DFT results

[rev-vdW-DF2] α-cristobalite SiO2(101) slab bearing 4.9 single silanols (≡Si-OH) per square nanometer of surface, band of the umbrella of SiH3 bonded to O (mixed with the Si-O stretch of O bonded to Hf and Si; one mode per cell) at the reacting site after the step Hf-O-H* + SiH3(NiPr2) → Hf-O-SiH3* + HNiPr2 (earlier: HfCl4 binds at O-H and loses Cl as HCl, then H2O replaces the grafted group's Cl with OH, releasing HCl (three times)), 1.6 nm² cell (remark: not checked against measurements; the product may have lower forms): infrared intensity (per cell, field normal to the surface) = 550 km/mol